Simulation summary

HSE12s run on Hf4ZrC5 (I4/mmm), (110) surface, 6.9 Å film (remark: doubtful: it includes the strain energy of another functional's geometry) finished: surface energy γ = 1.87 J m-2
PET-MAD-S 1.6 (machine-learned potential) run on ordered LuSe0.25S0.75 (Pm-3m) finished: transverse elastic wave velocity in the polycrystal = 2.341 km s⁻¹, elastic-constant Debye temperature TD = 286.3 K
rev-vdW-DF2 run on ordered Ga0.5Al0.5Sb(100) slab (Pca2_1), 15.0 Å slab finished: E_vac − E_VBM = 4.65 eV
mBEEF run on WMo2Co2(110) slab (I4mm), 4.4 Å slab (remark: doubtful) finished: WF = 4.86 eV
hybrid DFT (HSE06) run on BaSr5ZrO8 (Immm) finished: atomic volume = 18.0 A^3/atom
DFT (r2SCAN) run on LaMo11Ir4 (P1), far configuration finished: minimum La–La separation = 4.712 angstrom
DFT-PBEsol run on ordered Hf0.5Ti0.5Te2 (Imma), indium substitutional on hafnium, 1 in every 4 substituted finished: ΔE_sub = 2.15 eV
DFT (r2SCAN) run on L10 CoPt (P4/mmm), indium substitutional on platinum, 1 in every 16 substituted finished: cell length a = 2.687 angstrom, c lattice constant = 3.740 angstrom, doped-site bond distance d_avg, averaged over the 12 nearest neighbours = 2.734 angstrom, ΔV/V (per-atom volumes) = 1.167 %